HSE06 + one-dimensional multiphonon theory predicts that Pt on Si's site next to interstitial F in diamond cubic Si in Fd-3m (net spin 1 μB at charge 0 and 0 μB at charge -1, in a metastable form at charge 0) (remark: from an extrapolated curve; other routes probably dominate; such values missed their lab check badly, and real capture can be far faster) has a hole capture cross section by direct multiphonon emission at 150 K for the defect in charge state -1 of 4.2e-20 cm², a hole capture cross section by direct multiphonon emission at 450 K for the defect in charge state -1 of 6.8e-17 cm², a hole trapping coefficient at 300 K via direct multiphonon emission, trap charge state -1 prior to capture of 7.4e-11 cm³/s and an activation energy of the hole capture cross section near 300 K for charge state -1 of 0.18 eV.